Simulation summary

[r2SCAN meta-GGA] 4H-SiC in P63mc, fluorine–fluorine defect pair (F_i–F_C), at the k site of C, total magnetic moment 1 μ_B for q = +1 and 0 μ_B for q = 0: configuration-coordinate difference ΔQ between the q = +1 and q = 0 equilibrium geometries = 0.40 amu^½ Å, maximum atomic displacement between charge states +1 and 0 = 0.03 Å